Ge3Si3N8 (space group Pm) (+2.4% biaxial strain in the (100) plane) was studied in MACE-MPA-0 (machine-learned potential), where its energy difference ΔE with respect to the unstrained lattice equals 14.27 meV/atom and its mean in-plane stress (negative in compression) equals 7.949 GPa.

KAgTe (space group P4/nmm) (+1.5% uniaxial strain along [100]) was studied in PBEsol, where its energy difference ΔE with respect to the unstrained lattice equals 0.866 meV/atom and its uniaxial stress σ (positive in tension) equals 0.627 GPa.